Simulation summary

| compound | system | method | IP [eV] |
|---|---|---|---|
| HfS2 | sheet | LDA | 6.41 |
| ordered W0.5Mo0.5Te2 | atomically thin sheet | HSE06 | 5.09 |
| ordered Hf0.5Zr0.5Se2 | atomically thin sheet, in-plane εxx = εyy = +3% | rSCAN | 6.13 |
| PbSe | atomically thin sheet, in-plane εxx = εyy = +4.8% | HSE06@PBE | 5.16 |